Calculated properties

Crystal & System & Theory & Remark & σ$_{peak}$ (O K-edge absorption, 1st of 3 peaks) [Mb] & Peak absorption cross section at the oxygen K edge (2nd peak out of 3) [Mb] & Photoabsorption cross-section σ at the 3rd of 3 O K-edge peaks [Mb] \\
\hline
a-InGaO (In:Ga = 3:1) & O atom (neighbours In at 2.14 Å (which has 4 O), In at 2.15 Å (5 O), In at 2.29 Å (5 O), In at 2.37 Å (6 O)), defect-free, quenched sample 6, 1 eV broadening, energy scale calibrated to ZnO's measured peak & LAK with a full core hole on r2SCAN geometries & not checked against measurements; a learned potential made the glass & 1.50 & 0.62 & 0.49 \\